DFT results

Ca2BiTaO6 (R-3, No. 148), neutral oxygen-site vacancy (V_{O}), calculated in a cell of 30 atoms by DD-r²SCANH (remark: doubtful: the cells may differ in a second way, such as a distortion that only some of them made, so their differences needn't come from the stated change) → calculated width of the largest electronic gap close to EF 2.480 eV, calculated electronic gap between occupied and empty levels 2.480 eV